Calculated properties

[r²SCAN] cubic Cu (space group No. 225), under uniaxial strain perpendicular to (100), in-plane lattice parameters fixed: spacing of the Cu-Cu neighbours stretched most by the load at 15% strain in tension = 2.723 Å